DFT results

[GGA-PBEsol] trigonal La2O2Se (space group #164), -1% [0001] uniaxial strain: conduction-band effective mass = 0.84 m_0
[GGA-PBE] CdAs2O6 (space group P-31m): conduction-band effective mass = 0.24 m_0